1. Cu2Cs2Si8O19 (P21/m): r²SCAN heat of formation -2.66 eV per atom
2. GaCsSiO4 (P63): r²SCAN bulk modulus 71 GPa